Computed values

formula  symmetry  case  functional  result
TiV3O8  Immm  -  SevenNet-l3i5 (machine-learned potential)  average volume per atom 10 Å³ per atom
tetragonal Sc3Pd2  #123  (101)-oriented surface, 12.8 Å thick layer  DFT-PBEsol  average DOS within approximately ±0.2 eV of the Fermi level 1.010 states/eV per atom
triclinic In4GaP2As3  #1  neutral missing As atom (site 3 of 3), 30-atom cell, μi = μi(pure element)  r2SCAN+D4  energy of formation 2.9 eV
tetragonal FeCo2Pt5Ni2  #123  Cu on the Co site, doped with 25% copper  DFT-PBEsol  average DOS within approximately ±0.4 eV of the Fermi level 1.225 states/eV per atom; spin polarization near the Fermi level -41.52 %; M_tot per cell 17.49 μB; largest on-site spin moment 2.911 μB